ballistically displaced Cd in GaAs subjected to −2.5% strain by PBEsol => pair's relaxation volume -11.9 Å³
Hg knocked out of AlSb at −2.5% strain by PBEsol => pair's relaxation volume -21.5 Å³